First-principles data

| compound | symmetry | theory | formation energy per atom [eV per atom] |
|---|---|---|---|
| FeSi3 | No. 11 | r2SCAN | -0.09 |